DFT results

With DFT (r2SCAN), we obtain for NbGa (110) (No. 141) (7.7-Å-thick slab) a workfunction of 4.6 eV.
Calculations on β-RhBi2 (010) (12.8-Å-thick slab) with r2SCAN+SOC yield a workfunction of 4.1 eV.
With hybrid DFT (HSE06), we obtain for a (101) film of Pd2AgCu3 (approximately 8 Å thick, {310} in cubic notation) a workfunction of 4.4 eV.
With r2SCAN+SOC, we obtain for the (100) surface of ZrPd2Au (I4/mmm) (4.0 Å film) a workfunction of 4.6 eV.
Calculations on B2 VRu (110) (12.6-Å-thick slab) with DFT (PBEsol) yield a workfunction of 4.7 eV.
Calculations on Ti2Co2Pd (101) (No. 127) (5.3-Å-thick slab) with DFT (PBEsol) yield a workfunction of 4.0 eV.
With hybrid DFT (HSE06), we obtain for the (101) surface of EuRu2As2 (I4/mmm) (7.7 Å film) a workfunction of 4.7 eV.
With optB88-vdW, we obtain for LaY4P5 (001) (No. 71) (10.0-Å-thick slab) a workfunction of 3.5 eV.